| Compound | Symmetry | Case | Method | Remark | Result |
|---|---|---|---|---|---|
| SiOCH model surface of methylated a-SiO2 (2.8 Si-CH3/nm², 1.4 OH/nm²) | - | reaction Ru(acac)2(CO)2 → Ru(acac)2(CO)* + CO (Ru(acac)2(CO)2 = bis(acetylacetonato)dicarbonylruthenium), 1.45 nm² cell | r2SCAN+rVV10 | one patch of a glass that a learned potential made; the slab may have a lower form | Ru–O separation at the saddle point for the bond that forms 2.91 Å; Ru–C separation at the saddle point for the bond that breaks 2.84 Å; lower limit of the transition-state imaginary frequency 102 cm^-1 |
| the aqueous oxidation of the Ge-H bond of GeH(SiH3)(OH)-H (a cluster model of SiGe) by HO2⁻ | - | 3 further explicit waters, etchant at 1 mol/L, multistep oxidation | ωB97M-V/SMD//B3LYP-D4 | this method missed its lab check; no saddle was found, so a constrained structure stands in for it | free energy of the Ge–O bond-forming transition state TS1 relative to the isolated reactants at 25 °C 20.9 kJ mol⁻¹ |
| elementary step Rh(cyclo[CCHCHCHCH])* → Rh* + cyclo[CCHCHCHCH]* over RhAl(110) with mixed Al/Rh termination | - | - | RPBE//rev-vdW-DF2 | this method puts whole depositions too far uphill | reaction energy with each species adsorbed separately 0.68 eV |
| interstitial carbon near the 4H-SiC(11-20)/SiO2 interface | - | 4.7 Å into the amorphous SiO2 from interface 1, bonded to 2 O + 1 Si at charge +2, bonded to 1 O + 2 Si at charge -2 | r2SCAN meta-GGA | one site in one model; includes a wider rearrangement of the stack; not converged with the cell's size; the same calculation in HSE06 missed its lab check | U_eff (q = -1) 0.98 eV |
| Hf0.5Zr0.5O2:Mg (Pca2₁, 3.12% cation-site substitution, 1.56% of O sites vacant for charge balance) | - | (111) film at +2% biaxial strain, one quasi-random Zr16Hf15MgO63 cell, single domain, axis 1 the long one and 3 along the polarization as counted from fluorite | DFT (PBEsol) | not checked against measurements | effective piezoelectric coefficient d33,f of a clamped film along the film normal 0.59 pm/V |
| β-Si3N4(0001) with 6.0 NH2/nm² and 6.0 NH/nm² | - | band of the bend of NH bonded to two Si (the higher in wavenumber of 2 such; one mode per cell) at the reacting site before the step N-H* + Hf(NMe2)4 → N-Hf(NMe2)3* + HNMe2, 1.5 nm² cell | DFT (PBEsol) | not checked against measurements | integrated IR absorption intensity per cell, polarised along the surface normal 11 km/mol |
| gas-phase reaction of Bi(SH) with a free electron to produce Bi and the SH⁻ anion | - | - | ωB97M-V//ωB97X-D3(BJ) | not checked against measurements | 0 K thermochemical threshold energy 0.04 eV |
| M-phase (P21/c) Hf0.5Zr0.5O2 (-111) film with 2 layers of metal ions and vacuum on both sides | - | Hf and Zr in alternate planes, bare | r2SCAN+rVV10 | this method missed its lab check | (d_1,2 − d_bulk)/d_bulk for cation planes numbered from the face with higher E_vac 0.8 % |
| silicon (Si) | - | (As_Si–N_Si) defect complex, charge 0, atom: Si with 1 N at 1.83 Å and 3 Si at 2.35 to 2.43 Å, 1.8 Å from the defect | PBEsol ΔSCF on r2SCAN geometries | such values missed their lab check; one k-point can split like atoms by about 0.3 eV; the frozen core may make Si's shifts 10 to 20% too large | binding-energy shift of the Si 2p photoemission peak from its position in the defect-free material 0.84 eV |
| the (10-12)[1-210] symmetric tilt grain boundary in hcp Hf | - | - | r2SCAN meta-GGA | - | radius of the largest interstitial hole, to the nearest nucleus 2.23 Å |
| CH3CHCH2 adsorbed on the (110) facet of tetragonal-phase MoSi2 terminated by molybdenum and silicon | - | - | optB88-vdW//rev-vdW-DF2 | the same calculation in rev-vdW-DF2 missed its lab check | E_ads (negative if bound) -1.15 eV; formation energy (reference species: CH4(g), H2(g)) 1.66 eV |
| bare W(110) | - | surface W atom (bonded to H and 10 W, and to Ge of the adsorbate; level with the adsorbate-free surface's top heavy atom; one of 3 alike) beside reacted GeH4 (split into GeH (on W) and 3 × H (on W)), coverage 0.88 per nm² | r2SCAN ΔSCF on r2SCAN+rVV10 geometries | its lab check passed, but had no case like this; other products may be lower | W 4f7/2 binding energy (referenced to the Fermi level, calibrated to one measured line) 31.17 eV; XPS chemical shift of W 4f7/2 from the substrate component -0.22 eV; W 4f7/2 BE shift from the substrate line (initial-state part only) -0.10 eV; final-state contribution to the W 4f7/2 core-level shift relative to the substrate peak -0.12 eV |
| the reaction Al(CH3)2* + TiBr4* → Al(CH3)2Br* + TiBr3* on Al-terminated γ-TiAl(110) | - | - | optB88-vdW//rev-vdW-DF2 | the same calculation in rev-vdW-DF2 missed its lab check; a lower minimum lies just before the saddle | activation energy Ea (reference: reactants adsorbed separately) 0.05 eV |
| gas-phase dissociative electron attachment e⁻ + Sn(dmamp)2 → Sn(dmamp)⁻ (rearranged) + dmamp | - | dmamp: 1-dimethylamino-2-methyl-2-propoxo | ωB97M-V//ωB97X-D3(BJ) | not checked against measurements | 0 K thermochemical threshold energy 3.67 eV |
| thiophene adsorbed on bare NiAl(110) | - | coverage 1.08 per nm², intact | r2SCAN+rVV10 | - | length of the shortest adsorbate-to-surface S-Ni bond 2.20 Å; length of the shortest adsorbate-to-surface C-Ni bond 2.09 Å; length of the shortest adsorbate-to-surface C-Al bond 2.04 Å; largest Δd(S-C) on adsorption 0.120 Å; largest change in C-C bond length on adsorption 0.116 Å; largest Δd(C-H) on adsorption 0.013 Å |
| In_S defect in a free-standing 2H-MoS2 monolayer | - | - | r2SCAN+rVV10 | not checked against measurements | E_f (q = 0) vs. solid In and α-S 2.98 eV |
| 2-atom Pd cluster on Ru(0001), with a full layer of H in fcc hollows | - | lowest form found, including any reaction with the surface | r2SCAN+rVV10 | this method missed its lab check; it reacts with the surface, and a lower structure may well be missing; this method wrongly makes the bulk metal magnetic | excess energy per atom relative to the bulk metal 0.69 eV |
| cyclo[CH2CH2CH2CH2CH2CH2CH2CH] on Si-terminated IrSi(011) (axes b < a < c) | - | - | rev-vdW-DF2 | this method missed its lab check | formation energy (reference species: CH4(g), H2(g)) 4.80 eV |
| wurtzite AlN co-doped with Mg (8.33% of cation sites) and Hf (8.33% of cation sites) | - | (0001) film at 0% biaxial strain, one quasi-random Al40Mg4Hf4N48 cell | DFT (PBEsol) | not checked against measurements | basal-plane static dielectric constant at fixed strain 8.86; static k value along c at fixed strain 11.57 |
| (001)-oriented monoclinic HfO2 after surface hydroxylation (7.6 × 10¹⁴ OH/cm² in bridging sites) | - | C atom (in C6H18N3Sn; bonded to 3 H and N; C-N 1.47 Å) of the adsorbed product of the step O-H* + Sn(NMe2)4 → O-Sn(NMe2)3* + HNMe2, coverage 0.95 per nm² | r2SCAN ΔSCF on r2SCAN+rVV10 geometries | not checked against measurements; the product may have lower forms | C 1s CLS w.r.t. C coordinated to 3 H and 1 N in a free Sn(NMe2)4 molecule -0.45 eV; C 1s XPS binding energy shift due to initial-state effects, relative to C attached to 3 H and N in tetrakis(dimethylamino)tin (TDMASn) vapor 0.74 eV; final-state (screening) part of the C 1s shift (relative to C bonded to 3 H and N in gaseous Sn(NMe2)4) -1.19 eV |
| SnF4 in its bulk form | I4/mmm | etch reaction SnF4(s) + 2 CH4(g) → SnF2(CH3)2(g) + 2 HF(g) | r2SCAN+rVV10 | - | energy change of the overall reaction per etched atom 3.21 eV |
| clean (110)-oriented RuAl surface | - | C atom (in C3H9OSi; bonded to 3 H and Si; one of 3 alike) of reacted SiMe3(OMe) (split into C3H9OSi (on Al and Ru) and CH3 (on Al and Ru)), coverage 1.00 per nm² | r2SCAN ΔSCF on r2SCAN+rVV10 geometries | not checked against measurements; other products may be lower | initial-state part of the C 1s shift (relative to C bonded to 3 H and Si in gaseous SiMe3(OMe), after adding the adsorbate-free surface's work function) 0.96 eV |
| gas-phase reaction RuOF3 → RuOF2 + F | - | - | a collision-limit estimate on ωB97M(2)//PBE0-D3(BJ) with Lindemann falloff | not checked against measurements; a ground state's spin is unsure | upper bound on the rate constant as log10(k/s⁻¹), 300 °C, 100 Pa N2 -10.9 |
| tungsten cluster (n = 6) on a monolayer WSe2 support | - | lowest form found, unreacted with the surface | r2SCAN+rVV10 | this method missed its lab check; rests on an intact structure that is metastable against reacting with the surface | binding energy per atom relative to isolated adatoms (positive = bound) 3.63 eV; reaction energy for cluster(N) → cluster(N−1) + isolated adatom, all adsorbed 5.24 eV; energy required to break up into separate 4- and 2-atom clusters on the surface 6.82 eV |